Relaxed structures from a DFT study of Cu on Zn's site at the Se core of the 30° Shockley partial in ZnSe (F-43m)

They can include metastable forms and reference structures, such as a clean host or a free molecule. Learned potentials proposed many of the starting structures, and made any amorphous part.

The defect in the dipole's cell (CuSe288Zn287, net moment 1 μB), relaxed in r2SCAN:
576
Lattice="21.4935 -19.6491 0.9503 20.2659 19.6491 -1.1305 0 0 16.0278" pbc="T T T"
Zn 27.235 10.258 -0.517
Se 27.234 12.682 -0.476
Se 15.677 6.096 -0.392
Se 22.66 6.132 -0.352
Zn 17.986 6.916 -0.352
Zn 24.951 6.976 -0.412
Se 17.982 9.377 -0.382
Se 24.934 9.413 -0.428
Zn 13.327 10.173 -0.447
Zn 20.295 10.204 -0.377
Se 13.356 12.652 -0.44
Se 20.312 12.658 -0.353
Zn 15.687 13.455 -0.365
Zn 22.629 13.496 -0.383
Zn 22.716 3.687 -0.271
Se 22.666 15.942 -0.313
Zn 18.078 16.755 -0.269
Se 25.248 -0.422 -0.069
Zn 20.617 0.408 -0.081
Zn 27.491 0.466 -0.093
Se 11.526 -0.603 0.033
Zn 13.689 0.355 -0.033
Se 23.12 -3.681 0.097
Zn 18.455 -2.869 0.097
Zn 25.426 -2.88 0.121
Se 16.174 -3.702 0.171
Se 30.206 -3.626 0.23
Zn 30.187 -6.132 0.32
Se 13.933 -7.001 0.363
Zn 11.59 -2.941 0.39
Zn 9.286 -6.153 0.546
Se 9.279 -3.745 0.617
Zn 32.558 -2.919 0.572
Se 37.234 -3.727 0.66
Zn 4.726 -2.86 0.758
Se 39.692 -0.432 0.806
Se 4.782 -0.414 0.882
Se 32.77 -0.421 0.856
Zn 9.443 0.287 0.875
Zn 37.416 0.41 0.857
Zn 2.528 0.431 0.956
Se 37.58 2.858 1.061
Zn 5.117 3.677 1.184
Zn 33.082 3.791 1.204
Se 9.814 2.766 1.288
Se 33.065 6.205 1.275
Zn 30.743 0.668 1.402
Zn 7.516 6.895 1.375
Se 30.752 3.032 1.453
Zn 12.164 3.524 1.543
Se 12.161 6.038 1.512
Zn 28.409 7.031 1.461
Se 28.405 9.452 1.474
Zn 26.089 13.516 1.54
Se 26.128 6.16 1.588
Zn 14.472 6.875 1.599
Zn 21.481 6.946 1.65
Se 14.491 9.356 1.564
Se 21.464 9.394 1.625
Zn 16.809 10.177 1.618
Zn 23.77 10.231 1.583
Se 16.839 12.643 1.638
Se 23.776 12.672 1.611
Se 16.945 2.844 1.706
Se 23.896 2.86 1.742
Zn 19.238 3.666 1.736
Zn 26.156 3.727 1.661
Se 19.18 6.12 1.658
Zn 19.162 13.472 1.655
Se 19.213 15.929 1.726
Zn 21.542 16.774 1.703
Se 21.792 -0.419 1.939
Se 28.709 -0.408 1.936
Zn 17.158 0.396 1.927
Zn 24.067 0.417 1.918
Se 14.902 -0.438 1.984
Se 24.244 -16.766 2.103
Zn 19.64 -15.948 2.133
Se 19.636 -3.685 2.11
Se 26.639 -3.671 2.146
Zn 21.931 -2.87 2.089
Se 19.7 -13.497 2.21
Se 26.655 -13.502 2.214
Zn 22.025 -12.673 2.185
Se 22.041 -10.215 2.211
Zn 24.362 -9.407 2.221
Se 17.389 -6.954 2.246
Se 24.354 -6.942 2.191
Zn 19.692 -6.133 2.188
Zn 26.673 -6.146 2.232
Zn 14.987 -2.876 2.165
Zn 28.962 -2.896 2.19
Zn 15.126 -12.654 2.3
Se 29.016 -10.26 2.304
Se 15.109 -10.226 2.346
Zn 17.417 -9.395 2.258
Se 31.354 -6.956 2.342
Zn 31.337 -9.45 2.388
Zn 12.763 -6.184 2.372
Se 12.741 -3.776 2.368
Zn 10.457 -9.39 2.488
Se 10.444 -6.971 2.537
Zn 33.69 -6.188 2.509
Se 33.737 -3.704 2.578
Zn 8.152 -2.811 2.615
Se 5.842 -3.706 2.743
Zn 36.092 -2.909 2.667
Se 8.271 -0.442 2.843
Se 36.237 -0.441 2.848
Zn 40.857 0.415 2.823
Zn 6.051 0.364 2.854
Zn 33.994 0.458 2.882
Se 1.375 -0.416 2.954
Zn 36.478 3.71 3.078
Se 6.265 2.84 3.181
Se 34.15 2.884 3.186
Zn 8.671 3.485 3.321
Zn 31.909 7.024 3.296
Se 8.671 6.025 3.376
Zn 29.552 3.828 3.472
Se 29.588 6.234 3.451
Zn 10.985 6.869 3.491
Se 11.003 9.364 3.454
Zn 27.239 10.264 3.49
Se 27.239 12.69 3.53
Se 13.426 2.794 3.601
Se 15.684 6.101 3.614
Zn 24.953 6.979 3.596
Se 17.986 9.38 3.625
Se 24.937 9.416 3.579
Zn 13.326 10.17 3.557
Zn 20.299 10.208 3.63
Se 13.356 12.65 3.566
Zn 15.687 13.455 3.641
Zn 22.634 13.501 3.623
Se 27.332 2.891 3.67
Zn 15.719 3.633 3.683
Zn 22.718 3.689 3.736
Se 22.661 6.134 3.656
Zn 17.993 6.92 3.653
Se 20.317 12.662 3.654
Se 22.674 15.949 3.695
Zn 18.08 16.754 3.739
Se 20.434 2.855 3.755
Se 11.453 -0.526 3.891
Se 18.336 -0.42 3.95
Se 25.249 -0.42 3.94
Zn 20.612 0.409 3.927
Zn 27.492 0.467 3.915
Zn 13.659 0.322 3.97
Se 20.766 -16.78 4.128
Zn 23.102 -15.948 4.107
Se 23.122 -3.681 4.106
Zn 18.453 -2.867 4.105
Zn 25.428 -2.879 4.129
Se 23.169 -13.489 4.185
Zn 18.566 -12.668 4.223
Zn 25.502 -12.68 4.208
Se 25.526 -10.211 4.228
Zn 20.883 -9.401 4.217
Se 20.864 -6.948 4.194
Se 27.863 -6.937 4.248
Zn 23.174 -6.139 4.188
Se 16.168 -3.693 4.179
Se 30.206 -3.626 4.236
Se 16.247 -13.499 4.292
Se 18.569 -10.221 4.256
Zn 27.857 -9.419 4.286
Zn 16.218 -6.131 4.252
Zn 30.188 -6.132 4.325
Zn 13.948 -9.408 4.36
Se 13.927 -6.983 4.373
Zn 11.573 -2.855 4.366
Se 11.626 -10.204 4.475
Zn 9.287 -6.123 4.557
Se 9.27 -3.712 4.618
Zn 32.558 -2.919 4.579
Se 37.235 -3.726 4.667
Zn 4.734 -2.85 4.761
Se 39.694 -0.433 4.818
Se 4.829 -0.4 4.873
Se 32.77 -0.421 4.863
Zn 37.417 0.408 4.866
Zn 2.559 0.426 4.957
Se 37.583 2.856 5.068
Zn 5.111 3.686 5.163
Zn 33.082 3.795 5.211
Se 33.066 6.209 5.282
Zn 7.51 6.916 5.336
Zn 30.745 0.671 5.41
Se 9.896 2.772 5.401
Se 30.753 3.035 5.459
Se 12.181 6.091 5.521
Zn 28.41 7.035 5.468
Se 28.407 9.456 5.481
Zn 26.096 13.523 5.544
Zn 12.204 3.609 5.551
Se 26.129 6.162 5.596
Zn 14.498 6.901 5.604
Se 14.5 9.374 5.571
Se 21.468 9.399 5.632
Zn 16.819 10.187 5.625
Zn 23.775 10.237 5.589
Se 16.845 12.652 5.645
Se 23.783 12.68 5.618
Se 16.946 2.85 5.716
Se 23.896 2.861 5.75
Zn 19.241 3.669 5.744
Zn 26.157 3.729 5.668
Se 19.182 6.123 5.666
Zn 21.484 6.95 5.657
Zn 19.168 13.477 5.662
Se 19.22 15.934 5.734
Zn 21.549 16.78 5.711
Zn 10.294 0.294 5.78
Se 21.787 -0.418 5.948
Se 28.711 -0.406 5.943
Zn 17.151 0.402 5.934
Zn 24.063 0.418 5.926
Se 14.887 -0.43 5.995
Se 24.247 -16.766 6.104
Zn 19.642 -15.949 6.14
Se 19.633 -3.683 6.118
Zn 21.93 -2.869 6.097
Se 19.702 -13.498 6.217
Se 26.654 -13.494 6.209
Zn 22.026 -12.673 6.193
Se 22.043 -10.216 6.218
Zn 24.363 -9.406 6.227
Se 24.356 -6.941 6.198
Zn 19.692 -6.132 6.196
Zn 26.675 -6.145 6.238
Se 26.641 -3.67 6.152
Zn 14.989 -2.868 6.179
Zn 28.963 -2.894 6.196
Zn 15.124 -12.646 6.308
Se 29.015 -10.246 6.296
Zn 17.417 -9.392 6.265
Se 17.388 -6.95 6.253
Se 31.355 -6.954 6.347
Se 12.721 -3.731 6.349
Se 15.107 -10.216 6.354
Zn 31.34 -9.448 6.391
Zn 12.756 -6.152 6.377
Zn 10.459 -9.386 6.493
Se 10.446 -6.964 6.539
Zn 33.692 -6.187 6.515
Se 33.737 -3.703 6.584
Zn 8.169 -2.853 6.653
Zn 36.092 -2.909 6.674
Se 5.849 -3.691 6.752
Zn 40.871 0.415 6.828
Se 8.218 -0.423 6.889
Se 36.236 -0.441 6.854
Zn 5.981 0.461 6.873
Zn 33.994 0.459 6.888
Se 1.395 -0.411 6.958
Zn 36.479 3.71 7.083
Se 6.269 2.899 7.176
Se 34.151 2.885 7.192
Zn 8.662 3.653 7.31
Zn 31.91 7.029 7.303
Se 8.658 6.128 7.366
Zn 29.553 3.831 7.479
Se 29.59 6.237 7.458
Zn 10.998 6.894 7.508
Se 11.007 9.384 7.464
Zn 27.24 10.267 7.497
Se 27.24 12.695 7.538
Se 13.44 2.839 7.612
Se 15.688 6.115 7.625
Zn 24.953 6.98 7.603
Se 17.99 9.386 7.632
Se 24.938 9.419 7.587
Zn 13.332 10.18 7.568
Zn 20.303 10.212 7.637
Se 13.359 12.657 7.574
Zn 15.691 13.459 7.649
Zn 22.638 13.505 7.631
Se 27.333 2.893 7.677
Zn 15.745 3.653 7.701
Zn 22.717 3.689 7.744
Se 22.661 6.135 7.663
Zn 17.999 6.927 7.663
Se 20.321 12.666 7.661
Se 22.682 15.954 7.703
Zn 18.083 16.756 7.745
Se 20.432 2.855 7.764
Se 25.25 -0.421 7.945
Zn 20.602 0.408 7.935
Zn 27.492 0.469 7.921
Se 11.469 -0.456 7.988
Se 18.321 -0.418 7.96
Zn 13.709 0.408 7.975
Se 20.771 -16.78 8.134
Zn 23.107 -15.948 8.112
Se 23.123 -3.681 8.112
Zn 18.449 -2.865 8.113
Zn 25.429 -2.879 8.135
Se 23.172 -13.489 8.191
Zn 18.567 -12.668 8.229
Zn 25.506 -12.682 8.212
Se 25.528 -10.212 8.234
Zn 20.885 -9.402 8.223
Se 20.866 -6.948 8.2
Zn 23.176 -6.14 8.194
Se 16.161 -3.69 8.188
Se 30.207 -3.625 8.243
Se 16.249 -13.499 8.295
Se 18.571 -10.221 8.261
Zn 27.857 -9.418 8.288
Se 27.864 -6.936 8.253
Zn 16.217 -6.13 8.258
Zn 30.189 -6.13 8.331
Zn 11.55 -2.859 8.339
Zn 13.943 -9.389 8.365
Se 13.917 -6.959 8.377
Se 11.627 -10.198 8.481
Zn 9.294 -6.146 8.564
Se 9.276 -3.725 8.638
Zn 32.559 -2.918 8.585
Se 37.237 -3.724 8.674
Zn 4.74 -2.841 8.774
Se 39.697 -0.431 8.819
Se 4.847 -0.389 8.896
Se 32.77 -0.42 8.869
Zn 37.419 0.41 8.87
Zn 2.567 0.428 8.973
Zn 9.399 0.381 8.982
Se 37.584 2.857 9.074
Zn 5.109 3.691 9.186
Zn 33.083 3.794 9.217
Se 9.791 2.823 9.339
Se 33.066 6.208 9.286
Zn 30.743 0.67 9.415
Zn 7.499 6.942 9.363
Se 30.753 3.035 9.465
Se 12.159 6.058 9.531
Zn 28.41 7.036 9.475
Se 28.409 9.458 9.488
Zn 12.162 3.555 9.566
Se 26.13 6.163 9.602
Zn 14.477 6.883 9.616
Se 14.493 9.362 9.579
Se 21.467 9.398 9.639
Zn 16.813 10.181 9.633
Zn 23.774 10.236 9.597
Se 23.782 12.679 9.626
Zn 26.095 13.522 9.557
Se 16.944 2.847 9.73
Zn 26.157 3.729 9.675
Se 19.181 6.121 9.674
Zn 21.483 6.948 9.665
Se 16.843 12.647 9.652
Zn 19.166 13.475 9.669
Se 19.218 15.932 9.74
Zn 21.547 16.778 9.719
Se 23.896 2.86 9.756
Zn 19.241 3.666 9.756
Se 21.789 -0.42 9.949
Se 28.71 -0.407 9.95
Zn 17.129 0.398 9.948
Zn 24.065 0.417 9.93
Se 14.85 -0.427 10.005
Se 24.248 -16.764 10.112
Zn 19.643 -15.949 10.146
Se 19.634 -3.686 10.12
Zn 21.93 -2.871 10.102
Se 19.704 -13.498 10.223
Se 26.652 -13.49 10.22
Zn 22.028 -12.673 10.199
Se 22.044 -10.216 10.225
Zn 24.366 -9.407 10.235
Se 24.357 -6.942 10.205
Zn 19.693 -6.134 10.2
Zn 26.676 -6.146 10.245
Se 26.642 -3.671 10.159
Zn 14.974 -2.872 10.185
Zn 28.964 -2.895 10.203
Zn 15.125 -12.648 10.309
Se 15.109 -10.219 10.349
Se 29.012 -10.227 10.307
Zn 17.419 -9.394 10.269
Se 17.39 -6.953 10.255
Zn 31.34 -9.439 10.403
Se 31.356 -6.947 10.356
Zn 12.745 -6.116 10.383
Se 12.689 -3.686 10.359
Zn 10.462 -9.384 10.502
Zn 33.693 -6.183 10.523
Se 10.446 -6.961 10.553
Se 33.738 -3.7 10.591
Zn 8.179 -2.872 10.683
Zn 36.093 -2.907 10.68
Se 5.851 -3.692 10.763
Zn 40.865 0.416 10.832
Se 8.265 -0.45 10.919
Se 36.236 -0.439 10.859
Zn 6.016 0.423 10.93
Zn 33.994 0.46 10.894
Se 1.387 -0.413 10.959
Zn 36.479 3.711 11.089
Se 6.255 2.877 11.19
Se 34.151 2.885 11.198
Zn 31.91 7.023 11.308
Zn 8.638 3.632 11.352
Se 8.65 6.122 11.371
Zn 29.552 3.828 11.485
Se 29.589 6.234 11.464
Zn 10.988 6.887 11.519
Se 11.005 9.379 11.47
Zn 27.237 10.262 11.505
Se 27.236 12.688 11.547
Se 13.404 2.801 11.612
Se 15.676 6.098 11.631
Zn 24.951 6.978 11.61
Se 17.984 9.378 11.639
Se 24.936 9.416 11.594
Zn 13.329 10.177 11.575
Zn 20.298 10.207 11.644
Se 13.358 12.655 11.581
Zn 22.634 13.5 11.64
Se 27.333 2.891 11.683
Zn 15.709 3.631 11.706
Se 22.66 6.133 11.67
Zn 17.987 6.917 11.669
Se 20.317 12.661 11.668
Zn 15.689 13.457 11.655
Se 22.675 15.948 11.71
Se 20.434 2.853 11.772
Zn 22.717 3.688 11.751
Zn 18.08 16.756 11.751
Zn 20.607 0.406 11.935
Zn 27.492 0.467 11.928
Se 18.33 -0.422 11.954
Se 25.249 -0.422 11.951
Zn 13.637 0.353 11.996
Se 20.769 -16.779 12.141
Zn 23.105 -15.948 12.121
Se 23.123 -3.683 12.118
Zn 18.446 -2.869 12.114
Zn 25.429 -2.881 12.143
Se 23.172 -13.489 12.199
Zn 18.568 -12.668 12.235
Zn 25.505 -12.681 12.226
Se 25.528 -10.212 12.244
Zn 20.885 -9.402 12.23
Se 20.865 -6.949 12.206
Zn 23.176 -6.142 12.202
Se 16.16 -3.695 12.184
Se 16.248 -13.498 12.3
Se 18.57 -10.222 12.267
Zn 27.856 -9.413 12.305
Se 27.864 -6.932 12.264
Zn 16.216 -6.134 12.259
Zn 30.189 -6.128 12.341
Se 30.206 -3.623 12.251
Zn 13.946 -9.403 12.359
Se 13.922 -6.977 12.358
Zn 11.576 -2.893 12.434
Se 11.627 -10.206 12.486
Zn 9.288 -6.146 12.583
Zn 32.559 -2.917 12.593
Se 11.507 -0.518 12.592
Se 9.279 -3.735 12.665
Se 37.235 -3.725 12.68
Zn 4.734 -2.849 12.791
Se 39.692 -0.431 12.823
Cu 9.392 0.409 12.847
Se 4.819 -0.4 12.909
Se 32.771 -0.42 12.876
Zn 37.416 0.41 12.876
Zn 2.549 0.428 12.976
Se 37.582 2.858 13.081
Zn 5.104 3.68 13.201
Zn 33.082 3.792 13.224
Se 9.791 2.796 13.331
Se 33.065 6.206 13.294
Zn 30.744 0.669 13.422
Zn 7.502 6.931 13.374
Se 30.752 3.033 13.472
Se 12.162 6.056 13.534
Zn 28.408 7.028 13.482
Se 28.404 9.448 13.495
Zn 12.12 3.546 13.56
Se 26.127 6.158 13.609
Zn 14.474 6.882 13.622
Se 14.493 9.361 13.585
Se 21.465 9.396 13.646
Zn 16.811 10.179 13.639
Zn 23.772 10.235 13.604
Se 23.781 12.677 13.633
Zn 26.094 13.526 13.565
Se 16.941 2.841 13.729
Zn 26.156 3.725 13.682
Se 19.178 6.12 13.68
Zn 21.48 6.947 13.671
Se 16.84 12.645 13.658
Zn 19.163 13.473 13.676
Se 19.212 15.93 13.746
Zn 21.54 16.776 13.725
Se 23.896 2.858 13.763
Zn 19.234 3.666 13.759
Zn 24.064 0.415 13.936
Se 14.909 -0.442 14.007
Se 21.788 -0.42 13.954
Se 28.71 -0.407 13.957
Zn 17.161 0.391 13.953
Se 24.24 -16.766 14.121
Se 19.631 -3.686 14.124
Zn 21.928 -2.871 14.107
Zn 19.642 -15.948 14.154
Se 19.703 -13.497 14.231
Se 26.652 -13.497 14.229
Zn 22.028 -12.674 14.208
Se 22.043 -10.216 14.233
Zn 24.365 -9.408 14.245
Se 24.356 -6.943 14.214
Zn 19.69 -6.134 14.206
Se 26.641 -3.672 14.168
Zn 14.985 -2.879 14.197
Zn 28.963 -2.895 14.212
Zn 15.124 -12.649 14.315
Se 29.012 -10.234 14.318
Zn 17.416 -9.394 14.275
Se 17.386 -6.954 14.26
Zn 26.675 -6.148 14.257
Se 15.105 -10.22 14.354
Zn 31.34 -9.445 14.411
Se 31.355 -6.952 14.363
Zn 12.773 -6.2 14.392
Se 12.745 -3.798 14.386
Zn 10.458 -9.402 14.509
Zn 33.692 -6.186 14.53
Se 10.451 -6.985 14.557
Se 33.737 -3.702 14.599
Zn 36.092 -2.909 14.688
Zn 8.177 -2.795 14.691
Se 5.859 -3.692 14.77
Se 8.231 -0.38 14.799
Zn 40.856 0.416 14.838
Se 36.237 -0.44 14.867
Zn 5.992 0.405 14.948
Zn 33.994 0.459 14.902
Se 1.373 -0.414 14.965
Zn 36.477 3.711 15.096
Se 6.249 2.872 15.203
Se 34.15 2.884 15.206
Zn 8.641 3.618 15.307
Zn 31.909 7.02 15.318
Se 8.653 6.108 15.386
Zn 29.552 3.825 15.493
Se 29.588 6.231 15.472
Zn 10.991 6.876 15.52
Se 11.005 9.371 15.478
Se 13.414 2.795 15.606
Se 27.332 2.89 15.691
Zn 15.711 3.628 15.706
Se 20.434 2.853 15.776
Se 18.345 -0.423 15.969
Se 20.767 -16.779 16.15
Zn 23.104 -15.948 16.133
Se 23.172 -13.489 16.208
Zn 18.565 -12.668 16.242
Zn 25.51 -12.687 16.236
Zn 20.882 -9.401 16.237
Se 20.862 -6.948 16.213
Zn 23.173 -6.14 16.208
Se 16.246 -13.498 16.308
Se 18.567 -10.221 16.274
Se 25.528 -10.217 16.253
Zn 27.86 -9.427 16.319
Se 27.864 -6.942 16.273
Zn 16.219 -6.139 16.272
Zn 13.95 -9.422 16.378
Se 11.626 -10.21 16.498
